## CaZn3Ga (space group I4mm), (100) surface, 6.3 Å film
GGA-PBEsol results
DOS within ~0.2 eV of E_F: 0.568 states/eV per atom

## Y3Ru2Au (space group P4/mmm), (110) surface, 12.0 Å film
HISS results
remark: doubtful
DOS within ~0.2 eV of E_F: 0.500 states/eV per atom

## Ni2PdP(001) (space group Cmcm, orthorhombic), 9.7 Å thick film
r²SCAN results
DOS within ~0.2 eV of E_F: 0.549 states/eV per atom

## Zr2N(001) (space group I41/amd, tetragonal), 9.5 Å thick film
GGA-PBEsol results
DOS within ~0.2 eV of E_F: 0.494 states/eV per atom

## SrCa4Ag2 (space group P21/m), (001) surface, 8.2 Å film
HSE06 results
remark: doubtful
DOS within ~0.2 eV of E_F: 0.515 states/eV per atom

## Ga2AuPtLa(110) (space group P4/nmm, tetragonal), 4.4 Å thick film
WC results
DOS within ~0.2 eV of E_F: 0.512 states/eV per atom

## NiRh3(110) (space group Pmmm, orthorhombic), 6.5 Å thick film
GGA-PBEsol results
DOS within ~0.2 eV of E_F: 1.838 states/eV per atom
spin polarization near the Fermi level: -2.78 %
highest spin moment of any atom: 0.579 μB

## GaYb (space group Pm-3m, cubic)
GGA-PBEsol results
remark: doubtful: two programs disagree under PBEsol
DOS within ~0.2 eV of E_F: 0.447 states/eV per atom
mean Fermi speed: 8.008 10⁵ m/s
C11: 66.09 GPa
C12: 37.24 GPa
polycrystalline Poisson's ratio ν (Hill average): 0.222
longitudinal acoustic velocity (polycrystalline average): 3.108 km s⁻¹

## V2Pt (space group I4/mmm)
HSE06 results
DOS within ~0.2 eV of E_F: 0.843 states/eV per atom
mean Fermi speed: 4.110 10⁵ m/s

## AuCa2Ge2(010) (space group C2/m, monoclinic), 4.4 Å thick film
r²SCAN results
DOS within ~0.2 eV of E_F: 0.581 states/eV per atom

## TaCo4Al5 (space group P4/mmm), (101) surface, 11.1 Å film
r2SCAN-L results
DOS within ~0.2 eV of E_F: 0.640 states/eV per atom

## Rh2TaHf3(110) (space group P4/mmm, tetragonal), 9.2 Å thick film
optB88-vdW results
DOS within ~0.2 eV of E_F: 0.791 states/eV per atom